Task: estimate the rev-vdW-DF2 result for the reaction BH2N(C(CH3)(NCH3))(CH3)* → BHN(C(CH3)(NCH3))(CH3)* + H* on Ru(0001) (remark: this method missed its lab check; a lower, chelated state may have been missed).
Answer: activation barrier from the adsorbed reactant 0.16 eV

Q: What does r2SCAN+rVV10//rev-vdW-DF2 give for N2H4* → NH2NH* + H* on Mo(110) precovered with 12.5 CO/nm² (1.12 nm² surface supercell) (remark: the same calculation in rev-vdW-DF2 missed its lab check on clean surfaces' barriers)?
A: The activation barrier from the adsorbed reactant is 1.35 eV, the reverse activation barrier from the separately adsorbed products is 2.25 eV and the energy of the transition state less that on the clean surface, both relative to the gas is 0.50 eV.

Task: estimate the optB88-vdW//rev-vdW-DF2 result for the reaction CCHCHCHCHC* → CCHCHCHCC* + H* on Ir(111) precovered with 3.9 N per nm² (1.03 nm² cell) (remark: the same calculation in rev-vdW-DF2 missed its lab check on clean surfaces' barriers; the layer rearranges into a higher form than its reference, and a lower one may exist).
Answer: activation barrier from the adsorbed reactant 1.52 eV

Task: estimate the r2SCAN+rVV10//rev-vdW-DF2 result for H2O(ads) → OH(ads) + H(ads) on Rh(211) at an O precoverage of 7.5 nm⁻² (1.07 nm² surface supercell) (remark: the same calculation in rev-vdW-DF2 missed its lab check on clean surfaces' barriers; the slab's lower magnetic state isn't used).
Answer: activation barrier from the adsorbed reactant 1.16 eV, reverse activation barrier from the separately adsorbed products 1.12 eV, energy of the transition state relative to the gas-phase reactant 0.48 eV and energy of the transition state less that on the clean surface, both relative to the gas 0.62 eV